DFT results

formula; functional; remark; surface reaction energy ΔE, each adsorbate in its own cell [eV]
dissociation of adsorbed cyclo[CH(SiCl)CHCHCHCH] into adsorbed Cp and SiCl on the Si-terminated C49-TiSi2(021) surface (lattice parameters a < c < b); RPBE//rev-vdW-DF2; not checked against measurements; -0.10